r²SCAN+rVV10 gives In$_{10}$MgSe$_{10}$S$_{6}$ (R3m) a mean atomic volume of 25.1 Å^3/atom.

an independent-particle absorption spectrum (r²SCAN+rVV10, shifted to HSE06's gap) predicts that RbSbS3 (P21) (gap: HSE06, wavelength: 589, thickness: 500) has a theoretical absorption onset relative to the band gap of 0.19 eV, a n at 589 nm of 2.56 and a 589 nm birefringence of 0.319.

a learned potential, on slabs that it relaxed and DFT didn't gives SnTi$_{2}$O$_{6}$ (P$\bar{3}$1m) an average surface energy of the equilibrium crystal shape from slabs relaxed with a machine-learned potential rather than DFT of 1.16 J/m2, an area fraction of the dominant facet family in the Wulff shape (MLIP-relaxed slabs, no DFT relaxation) of 71 %, a Wulff shape flatness (MLIP-relaxed slabs, no DFT relaxation) of 1.24, an elongation of the Wulff polyhedron based on surface slabs relaxed by a machine-learned force field instead of DFT of 1 and an ECS sphericity from MLFF-relaxed slabs without DFT relaxation of 0.93.

r²SCAN gives Cs2KYH6 (Fm-3m) a D$_{calc}$ of 2.97 g/cm^3, an E$_{hull}$ (compound itself excluded from the hull) of 49 meV atom⁻¹ and a cohesive energy per atom of 2.43 eV atom⁻¹.

r²SCAN gives V$_\text{O}$ (q = 0) in Ru$_{2}$RbO$_{6}$ (P6$_{3}$/mcm) (O-rich) a formation energy of 1.08 eV.

r²SCAN gives the GaAs (100) surface (P4$_{2}$/mnm) an ionization energy of 5.27 eV. Measurements on GaAs (F-43m) find an ionisation energy of 5.4 eV (single crystal, (100) face, 298 K, photoemission yield spectroscopy).

r²SCAN+rVV10 gives Th$_{2}$MgO$_{2}$Te$_{3}$ (I4/mmm) a D$_{calc}$ of 7.79 g/cm^3, an E$_{hull}$ (compound itself excluded from the hull) of 51 meV atom⁻¹ and a cohesive energy per atom of 5.83 eV atom⁻¹.

the study of adsorption in HSE06+D4 (starting from r²SCAN+rVV10's structures) gives the W$_{9}$S$_{16}$ (001) surface (Cmcm) (slab: large) a CO adsorption energy (HSE06+D4) of -1.02 eV.

r²SCAN+rVV10 predicts that the Sc$_{5}$Se$_{5}$S$_{3}$ (001) surface (P2$_{1}$) has an ionization energy of 5.78 eV.

r²SCAN predicts that Ti47VGe47B (Pm) has a D$_{calc}$ of 6.27 g/cm^3, an E$_{hull}$ (compound itself excluded from the hull) of 57 meV atom⁻¹, a cohesive energy per atom of 4.92 eV atom⁻¹ and a total density of states (TDOS) at E$_{F}$ of 0.24 per eV per atom.

r²SCAN, from the Fermi surface predicts that orthorhombic Ni$_{2}$Si has an average plasma frequency of 4.40 eV. In the lab, it shows a plasma energy of 2.4 eV (optical).

r²SCAN gives MgHf14N14Cl14 (R-3) a mean atomic volume of 17.4 Å^3/atom.

r²SCAN predicts that Bi$_{2}$O$_{3}$ (R3) has a net magnetization of 0.00 μ_B/atom.

r²SCAN predicts that the Zn$_{3}$La$_{3}$As$_{3}$N$_{2}$ (101) surface (P2$_{1}$/m) (remark: on (101), C next to La, H to N) has a final-state energy for CH$_{4}$ dissociation onto adjacent sites (r2SCAN) of -0.64 eV.

r²SCAN predicts that the Cr$_{2}$AlY$_{2}$F$_{15}$ (11$\bar{2}$0) surface (R$\bar{3}$c) has a CO adsorption energy with the functional used in this calculation of -0.95 eV.

r²SCAN predicts that SnRu$_{2}$Sc$_{3}$Cs (P4/nmm) has a K$_{0}$ of 33 GPa.

r²SCAN gives BiNi4O8 (R-3m) a mean atomic volume of 12.2 Å^3/atom.

derived from HSE06, and from the study of self-trapping (r²SCAN+rVV10, with the carrier's self-interaction removed), with any spin-orbit correction predicts that Na17Li3H2(CH3)2(CN2)8 (P1) has a theoretical separation of the self-trapped hole level from the CBM (any SOC correction included in the gap) of 1.90 eV.

r²SCAN+rVV10 predicts that Mo$_{2}$WNb$_{2}$O$_{14}$ (C2/c) has a D$_{calc}$ of 4.82 g/cm^3, an E$_{hull}$ (compound itself excluded from the hull) of 34 meV atom⁻¹ and a cohesive energy per atom of 6.30 eV atom⁻¹.

r²SCAN+U, scaled to measurement predicts that Al$_{2}$Mg$_{25}$O$_{28}$ (R$\bar{3}$m) has a r2SCAN+U-derived photon energy of Mn(II) emission of 1.92 eV.

r²SCAN+rVV10 predicts that the SnTe$_{3}$ (111) surface (P4/mmm) has a surface energy σ of 0.35 J/m2.

HSE06 predicts that IrGa$_{5}$Si$_{3}$O$_{15}$ (P2$_{1}$/m) has a theoretical minimum vertical gap between the valence and conduction bands of 3.19 eV, a theoretical E$_{gap}$ with SO coupling of 2.95 eV, a D$_{calc}$ of 5.22 g/cm^3 and an E$_{hull}$ (compound itself excluded from the hull) of 61 meV atom⁻¹.

HSE06 gives RuRhGaCsO$_{6}$ (C222$_{1}$) a theoretical band-gap energy of 1.77 eV.

r²SCAN+U gives V$_{7}$CaO$_{8}$ (C2/m) a D$_{calc}$ of 5.19 g/cm^3 and an E$_{hull}$ (compound itself excluded from the hull) of 35 meV atom⁻¹.